ωB97M-V//ωB97X-D3(BJ) predicts that the gas-phase dissociation BF(OH2)⁻ (in loosely held pieces) → B(OH2) + F⁻ (remark: not checked against measurements) has an E_diss at 0 K of 6.64 eV. r2SCAN on HSE06 geometries predicts that H_i–O_i in orthorhombic HfO2 (hafnium oxide) (space group Pca21) (charge 0, spin 1/2, about C1 symmetry, nucleus: Hf with 8 O at 2.09 to 2.58 Å, 2.12 Å from the atom with the most spin) (remark: this charge is never the stable one; the electron may be partly the host's own) has a spin density integrated over the atom's Voronoi cell of -0.001 electrons. HSE06 on r2SCAN geometries gives an O atom (bonded to 1 In and 2 Ga at 1.85 to 2.09 Å) in a-InGaZnO4 model prepared by cooling at 270 K/ps (pristine structure from quench run 6) (remark: such values missed their lab check; a learned potential made the glass) a ¹⁷O quadrupolar coupling constant C_Q of 6.31 MHz. r2SCAN+rVV10 predicts that the reaction HCl(g) → HCl(surface, split or whole) on β-Si3N4(0001) with 6.0 NH2 and 6.0 NH per nm², after adsorbing 1.3 HCl per nm² (1.50 nm² cell) (remark: not checked against measurements) has an average ΔE of reaction over the coverage range from zero to the present coverage of -1.15 eV and a mean energy of reaction for raising the coverage from 0.7 per nm² to this value of -1.23 eV. G0W0 from r2SCAN + r2SCAN relaxation energies gives C_i in CuAu-ordered GaAlAs2 (space group P-4m2) (alloy with an ordered atomic arrangement) (remark: a lower state may be missing; a charge may not be stable; not converged with the cell's size; not checked against measurements) a double acceptor level (-/2-) above E_v of 1.56 eV. r2SCAN predicts that the Σ25[001](710) STGB in BCC Fe (remark: not checked against measurements) has a W_sep (perfect crystal, cleaved on the boundary planes) of 4.83 J/m^2. HISS gives a Si dangling bond back-bonded to three Si atoms near the Si2N2O/Si(001) interface (1.0 Å into the Si from interface 2, total charge -1, reaction: Si-H + H in a bond of the channel → bare Si + H2) (remark: one path at one site in one model; the bonds that change differ from those named; the products have a lower arrangement; the same calculation in HSE06 missed its lab check) an energy of the final state relative to the neutral dangling bond alone, H2 in the gas and an electron at the conduction edge of Si of 0.69 eV. r2SCAN+rVV10 gives the reaction Si-O + HCl → Si-Cl + H-O of one molecule with one Si-O bond in OSG (SiCOH) with one methyl group per Si atom (modeled as Si22C22O33H66) (at one 1.64 Å bond picked for a low transition state, with the attacked Si bonded to O at 1.62, O at 1.64, O at 1.65 and C at 1.84 Å, and the leaving O to 2 Si at an angle of 127° to the bond) (remark: this method missed its lab check on reaction energies; the glass is a bond-switching model) a reaction energy ΔE referenced to the isolated molecule and the bare glass, negative if favorable of -0.01 eV. HSE06+rVV10 on r2SCAN+rVV10 geometries predicts that lone aluminum adatom on suspended monolayer graphene with a subnanometre one-ring pore (six C atoms removed) whose 6 edge atoms are each capped by one fluorine atom (remark: not checked against measurements; a trap on the path costs more to leave) has a through-sheet diffusion barrier from where the atom lands of 0.65 eV. ωB97M-V//ωB97X-D3(BJ) predicts that gaseous Bi(NMe2)3 (name: tris(dimethylamido)bismuth) has a Bi(6p) character of the attached electron's orbital at the anion's equilibrium geometry of 67 %, a N(2p) character of the attached electron's orbital at the anion's equilibrium geometry of 23 %, a H(1s) character of the attached electron's orbital at the anion's equilibrium geometry of 4 % and a r_rms of the extra electron's orbital in the relaxed anion of 2.2 angstrom. r2SCAN+rVV10 predicts that (cyclopentadienyl)tris(dimethylamido)hafnium adsorbed on a full inhibitor layer of HCOOH (bound by HCOOH → CHO2* + ½ H2; 7.4 per nm²), less one molecule per cell, on clean W(110) (A = 1.48 nm² per cell) (remark: not checked against measurements) has a molecular adsorption energy (negative if bound) of -1.04 eV. ωB97M-V/SMD//B3LYP-D4 with 12 explicit outer waters gives aqueous [CaCl(H2O)6]⁺ (pentagonal bipyramidal, singlet) a total IAO charge on the outer water molecules of 0.26 e. HSE06 on r2SCAN geometries gives an In atom (bonded to 6 O; 2.98 Å from the defect) at interstitial H (charge +1; as a hydroxyl; nearest metals Zn at 2.5 Å, Ga at 2.5 Å, In at 2.6 Å, Ga at 2.7 Å and In at 2.8 Å) in amorphous In-Ga-Zn oxide (In:Ga:Zn = 2:1:1) (remark: such values missed their lab check, which had only other elements; a learned potential made the glass) a ¹¹⁵In NMR quadrupolar coupling parameter C_Q of 245 MHz. LDA predicts that anatase-phase TiO2 with 2 Zn substituted for Ti and 2 O atoms removed in a cell of 8 formula units (stress-free P21 structure, lowest-energy arrangement identified) (remark: not checked against measurements; the anatase cell is probably only metastable; the anatase cell is partly reconstructed) has a computed band gap of 2.59 eV. transition-state theory on rev-vdW-DF2//r2SCAN+rVV10 (no better than guessing on published processes) gives the initial uptake of tetrakis(dimethylamido)hafnium after the inhibitor 3-hexyne (100 Pa; a layer with a one-molecule gap in each cell wherever it stays) on clean platinum (111) versus OH-terminated amorphous HfO2 (6.7 OH/nm²) (gas-phase precursor at a pressure of 10 Pa) (remark: this method missed its lab check on sticking probabilities; first steps on ideal surfaces, not a film's selectivity; one patch of a glass that a learned potential made; this approach missed its lab check on selectivity; uptake on Pt(111) is rough) a lg of the substrate-to-substrate uptake rate ratio, Pt(111) divided by HfO2, T = 150 °C of -5.3, a lg of the substrate-to-substrate uptake rate ratio, Pt(111) divided by HfO2, T = 250 °C of -6.2 and a lg of the substrate-to-substrate uptake rate ratio, Pt(111) divided by HfO2, T = 350 °C of -6.6. HSE06 on r2SCAN+rVV10 geometries predicts that Lu-doped m-ZrO2 (P21/c), 18.8 cat% Lu, with 4.69% compensating O vacancies (0 GPa, Zr26Lu6O61 quasirandom supercell, single configuration) (remark: not checked against measurements; the polar phase is strongly distorted; the monoclinic phase is strongly distorted) has an energy difference from the polar Pca2_1 phase, E − E(Pca2_1) of -40.3 meV per formula unit. scalar-relativistic ωB97M-V gives a single gas-phase pair of neutral Na and Sr atoms (zero of energy at infinitely separated atoms, lowest electronic state obtained) (remark: not checked against measurements) an interatomic potential at 0.5 Å of 882.0 eV, an interatomic potential at 0.6 Å of 511.7 eV, an interatomic potential at 0.7 Å of 300.7 eV, an interatomic potential at 0.8 Å of 186.1 eV, an interatomic potential at 0.9 Å of 121.9 eV and an interatomic potential at 1 Å of 83.86 eV. harmonic transition-state theory on rev-vdW-DF2 gives CH2NH2* -> CHNH2* + H* on γ-TiAl(110) with Al termination (remark: this method missed its lab check on barriers) a log10(k_f/s⁻¹) at 200 °C of 4.5, a log10(k_f/s⁻¹) at 300 °C of 6.0, a log10(k_f/s⁻¹) at 400 °C of 7.0 and a log10 of the backward rate constant in site⁻¹ s⁻¹ at 300 °C and unit coverages of 3.6. r2SCAN+rVV10 gives imidazole adsorbed on clean Mo(110) (A = 1.12 nm² per cell) a Δμ per cell on adsorption (positive for positive end outward) of 0.49 e Å, an adsorption-induced change in work function, ΔW of -0.82 eV, a ΔE_ZPE of adsorption of -0.05 eV and a ΔS_ads^harm at 250 °C, 1 bar of -199 J/(mol K). r2SCAN gives a free-standing 0.84 nm thick (001) film of orthorhombic NiSi (nickel monosilicide) (space group Pnma) (12-atomic-layer slab, Si-terminated on both sides, unrelaxed spacing of 0.59 Å to the subsurface Ni layer, ordered F adlayer of 5.9 atoms/nm² on the top surface) a vertical distance of fluorine above the slab's uppermost atom of 1.58 angstrom and a shortest F–Si adsorbate–substrate distance of 1.61 angstrom. r2SCAN+rVV10 gives a free-standing α-Ga2O3(01-12) thin film (corundum, R-3c, 3 cation layers) (indices defined for lattice constants 5.0, 5.0, 13.4 Å, nothing adsorbed) (remark: not checked against measurements) a surface stress component parallel to the 4.99 Å lattice vector (positive = tensile) of -0.91 N/m, a diagonal component of the surface stress tensor perpendicular to the 4.99 Å lattice vector (tension taken as positive) of 0.56 N/m and a magnitude of the surface stress f_xy (x along the 4.99 Å cell edge) of 0.48 N/m. harmonic transition-state theory on optB88-vdW//rev-vdW-DF2 predicts that the reaction TiCp(NH)Cl* → TiCpNCl* + H* on N/Ti-terminated TiN(100) (remark: the same calculation in rev-vdW-DF2 missed its lab check on barriers) has a log10(k_f/s⁻¹) at 200 °C of -2.4, a log10(k_f/s⁻¹) at 300 °C of 0.2, a log10(k_f/s⁻¹) at 400 °C of 2.1 and a log10 of the backward rate constant in site⁻¹ s⁻¹ at 300 °C and unit coverages of 6.9. r2SCAN-D4//PBE0-D3(BJ) predicts that the gas-phase reaction ZnF2 + NH3 → ZnF(NH2) + HF (remark: not checked against measurements; the saddle lies below the separated products; the reactants first form a complex; the barrier from the reactants' complex may be much higher) has an enthalpy of activation at 298 K (one step, relative to separated reactants) of -18.8 kJ mol⁻¹. r2SCAN-D4//ωB97X-D3(BJ) gives the gas-phase ligand exchange Ru(C2H5)Cp(CO)2 + AlCl3 → Ru(C2H5)Cl(CO)2 + AlCpCl2 (remark: not checked against measurements) a heat of reaction ΔH at 298 K of 140.3 kJ mol⁻¹.